{"compound": "Mg2VIn3S8", "space_group": "R-3m", "system": "neutral S vacancy (next to 2 In, 1 Mg and 1 V), 28-atom cell", "method": "r²SCAN", "mean outward shift of the defect site's first shell of neighbours [Å]": 0.594, "largest shift of a host atom [Å]": 1.696}
{"compound": "hexagonal K3Bi", "space_group": "P63/mmc", "system": "(0001) surface, 21.7 Å film", "method": "HSE06", "surface energy [J/m2]": 0.2}
{"compound": "CrRu6Pd2", "space_group": "Immm", "method": "MACE-MPA-0 (machine-learned potential)", "transverse speed of sound in a polycrystal [km/s]": 3.538, "elastic Debye temperature [K]": 484.6}
{"compound": "MnFe2Co", "system": "(11-20)-cut slab, thickness ≈ 7 Å, Pd substituted for the outermost Mn", "method": "r²SCAN", "magnetic moment [μB/atom]": 2.4}
{"compound": "Mo3Si4C7", "space_group": "R3m", "system": "Sb substituting for Si (site 2 of 4), 8.33% Sb", "method": "r2SCAN-L", "density of states within about 0.4 eV of the Fermi level [states/eV per atom]": 0.362}
{"compound": "SrHOI", "space_group": "C2/m", "system": "neutral missing Sr atom, 32-atom supercell, referenced to the pure elements", "method": "N12", "remark": "doubtful: it includes the strain energy of another functional's geometry", "formation energy [eV]": 8.1}
{"compound": "TaNi3", "space_group": "P63/mmc", "system": "(0001) surface, 8.5 Å film", "method": "PBEsol+DMFT", "largest lasting moment of a d shell in the paramagnet [μB]": 0.044, "largest instantaneous moment of a d shell [μB]": 1.032, "mass enhancement of the quasiparticles": 1.174}
{"compound": "Ta2W3MoN6", "space_group": "P3m1", "system": "neutral Mo vacancy, 48-atom cell, from the pure elements", "method": "r2SCAN+SOC", "remark": "doubtful: it includes the strain energy of another functional's geometry", "formation energy [eV]": 0.4}